{"compound": "CoMoF6", "space_group": "R-3", "method": "r²SCAN+U shifted to the HSE06 gap", "n⊥c (λ = 589 nm)": 1.67, "refractive index n in the crystallographic c direction at λ = 589 nm": 1.68}
{"compound": "KSnF3", "space_group": "P-1", "method": "DFT-r2SCAN", "shear modulus G [GPa]": 9.4, "tensile modulus [GPa]": 24.3, "transverse contraction ratio": 0.29, "mass density [g cm⁻³]": 3.83, "bulk modulus under hydrostatic loading [GPa]": 18.5, "universal elastic anisotropy index": 1.3}